formula  symmetry  system  theory  length of the most stretched Al–P bond at 17.5% shear strain [Å]  length of the most stretched Al–P bond at 21% shear strain [Å]  length of the most stretched Al–P bond at 24.5% shear strain [Å]  length of the most stretched Al–P bond at 28% shear strain [Å]  length of the most stretched Al–P bond at 31.5% shear strain [Å]  length of the most stretched Al–P bond at 35% shear strain [Å]
AlP  F-43m  in shear on (111) along [1-10], other stresses relaxed  r²SCAN  2.392  2.401  2.411  2.422  2.433  2.444